PBEsol run on Nb-Rh-Pt-Cu compound NbRhPtCu [I4̄m2], Fe substituting for Pt, site fraction 1/8 finished: density of states within about 0.4 eV of the Fermi level = 0.510 states/eV per atom, spin polarisation near the Fermi level = -12.99 %, net spin moment of the cell = 1.357 μB, largest spin moment on one atom = 1.664 μB